{"compound": "bare Si(100), with buckled dimers (p(2×2))", "system": "one impact of a neutral 25 eV Cl atom, incident along the normal, on a line that passes 1.79 Å from Si at the top and 0.84 Å from Si 1.4 Å below the top, slab at 0 K, depths below the host's highest atom, negative above it", "method": "r2SCAN molecular dynamics", "remark": "one trajectory, not a mean", "distance from the projectile to the nearest atom at 0.8 fs [Å]": 3.76, "distance from the projectile to the nearest atom at 6.1 fs [Å]": 3.22, "distance from the projectile to the nearest atom at 11.3 fs [Å]": 2.70, "distance from the projectile to the nearest atom at 16.5 fs [Å]": 2.24, "distance from the projectile to the nearest atom at 21.6 fs [Å]": 1.87, "distance from the projectile to the nearest atom at 27.2 fs [Å]": 1.77}